Simulation summary

LaMnSi2 [Cmcm], (001) face, 4.0-Å-thick slab by PBEsol => net moment 0.9 μB/atom
SnGeO4 [I-4m2], (100) face, 7.8-Å-thick slab by PBEsol (remark: doubtful: it includes the strain energy of another functional's geometry) => surface energy 0.8 J/m2
Li2AuGa [F-43m], (110) face, 4.4-Å-thick slab by PBEsol => theoretical band gap 0.0 eV
SnPtS2Se2 [P3m1], substitutional Nb impurity at the Sn site (NbSn), on 1 of 4 sublattice sites by r²SCAN+D3(BJ) => lattice constant a 3.682 Å, lattice constant c 11.38 Å, mean distance from the doped site to its 6 nearest neighbours 2.550 Å, change in volume per atom -0.848 %
AlGaAs2 [I-4m2], substitutional Te impurity at the As site (TeAs) (next to 2 Al and 2 Ga), on 1 of 16 sublattice sites by PBEsol => theoretical widest gap near the Fermi level 0.711 eV, theoretical gap between filled and empty levels 0.000 eV
MgZnSi2O6 [R3], neutral Zn antisite on the Mg site (ZnMg), 40-atom supercell, elemental reference states by optB88-vdW (remark: doubtful: it includes the strain energy of another functional's geometry) => defect formation energy 3.3 eV
K2AuAs [Cmcm] by PBEsol => elastic Debye temperature 160.2 K
Ta2VC3 [Immm], (010) face, 6.5-Å-thick slab by r2SCAN => work function 3.6 eV